Calculated properties

adsorbed C2H4 on Rh(100)
functional: rev-vdW-DF2
zero-point energy change on adsorption: 0.02 eV
net Bader charge on the adsorbate: -0.09 e
work function change on adsorption (one adsorbate per 1.16 nm²): -0.34 eV
highest harmonic wavenumber of the adsorbate: 3031 cm-1

Ni(acac)2 adsorbed on Al-terminated NiAl(100), acac: acetylacetonate
functional: rev-vdW-DF2
zero-point energy change on adsorption: -0.14 eV
net Bader charge on the adsorbate: -5.48 e
work function change on adsorption (one adsorbate per 1.49 nm²): -0.68 eV
highest harmonic wavenumber of the adsorbate: 3035 cm-1

Al(CH3CH(CH2)CH3)2F adsorbed on the Al-terminated Ni2Al3(10-11) surface
functional: rev-vdW-DF2
zero-point energy change on adsorption: -0.05 eV
net Bader charge on the adsorbate: -0.51 e
work function change on adsorption (one adsorbate per 1.93 nm²): 0.05 eV
highest harmonic wavenumber of the adsorbate: 2992 cm-1

CH3 on θ-CuAl2(101), Al/Cu termination
functional: rev-vdW-DF2
zero-point energy change on adsorption: 0.13 eV
net Bader charge on the adsorbate: -0.68 e
work function change on adsorption (one adsorbate per 1.41 nm²): -0.06 eV
highest harmonic wavenumber of the adsorbate: 3007 cm-1

adsorbed PtF4 on Pt(111)
functional: rev-vdW-DF2
zero-point energy change on adsorption: 0.01 eV
net Bader charge on the adsorbate: -0.93 e
work function change on adsorption (one adsorbate per 1.29 nm²): 0.62 eV
highest harmonic wavenumber of the adsorbate: 564 cm-1

Al(N(CH3)2)2(acac) adsorbed on Al/Cu-terminated η2-CuAl(001) (axes b < c < a), acac: acetylacetonate
functional: rev-vdW-DF2
zero-point energy change on adsorption: 0.02 eV
net Bader charge on the adsorbate: -1.88 e
work function change on adsorption (one adsorbate per 1.48 nm²): -0.36 eV
highest harmonic wavenumber of the adsorbate: 3061 cm-1

adsorbed CH3CCH on Al/Ru-terminated RuAl(110)
functional: rev-vdW-DF2
zero-point energy change on adsorption: 0.06 eV
net Bader charge on the adsorbate: -1.20 e
work function change on adsorption (one adsorbate per 1.01 nm²): -0.44 eV
highest harmonic wavenumber of the adsorbate: 2991 cm-1

SiHCl3 adsorbed on Si-terminated ZrSi2(021) (axes c < a < b)
functional: rev-vdW-DF2
zero-point energy change on adsorption: 0 eV
net Bader charge on the adsorbate: -0.08 e
work function change on adsorption (one adsorbate per 0.92 nm²): -0.09 eV
highest harmonic wavenumber of the adsorbate: 2148 cm-1